crystal & symmetry & method & result \\
\hline
BaAgPTe$_{4}$ & I$\bar{4}$ & B3LYP & calculated smallest direct gap 2.002 eV; median energy of the optical transitions 4.799 eV \\
LuGaF6 & R-3 & DD-r2SCANH & calculated smallest direct gap 12.55 eV \\